Simulation summary

Task: estimate the DFT (r2SCAN) result for neutral Va_{Hf} in LaHfRh2 [P4/mmm] (vs. pure elements, 32 atoms/cell).
Answer: ΔEf 3.66 eV

Q: What does DFT (LDA) give for neutral Ge_{Si} (next to 1 Ge and 3 Si) in ordered Sn0.25Si0.25Ge0.5 [P3m1] (vs. pure elements, 32 atoms/cell)?
A: The ΔEf is -0.08 eV.